{"formula": "Ru", "sg": "P6_3/mmc, #194", "case": "(0001) cleavage with C occupying interstitial sites on the fracture plane, 3.95 C per nm² or 1 per 4 primitive cells of the plane, neutral cell, cut between atomic planes 2.13 Å apart", "xc": "r²SCAN", "decohesion stress at 0.25 Å opening without atomic relaxation [GPa]": 31.9, "decohesion stress at 0.45 Å opening without atomic relaxation [GPa]": 39.8, "decohesion stress at 0.54 Å opening without atomic relaxation [GPa]": 40.4, "decohesion stress at 0.65 Å opening without atomic relaxation [GPa]": 39.6, "decohesion stress at 0.9 Å opening without atomic relaxation [GPa]": 34.2, "decohesion stress at 1.4 Å opening without atomic relaxation [GPa]": 19.2}
{"formula": "Co", "sg": "P6_3/mmc, #194", "case": "cleavage fracture on a (0001) plane decorated with P_Co substitutional defects, 4.78 P per nm² or 1 per 4 primitive cells of the plane, neutral cell, cut between atomic planes 1.98 Å apart", "xc": "GGA-PBEsol", "decohesion stress at 0.25 Å opening without atomic relaxation [GPa]": 26.8, "decohesion stress at 0.45 Å opening without atomic relaxation [GPa]": 32.0, "decohesion stress at 0.5 Å opening without atomic relaxation [GPa]": 32.2, "decohesion stress at 0.65 Å opening without atomic relaxation [GPa]": 31.1, "decohesion stress at 0.9 Å opening without atomic relaxation [GPa]": 25.9, "decohesion stress at 1.4 Å opening without atomic relaxation [GPa]": 15.0}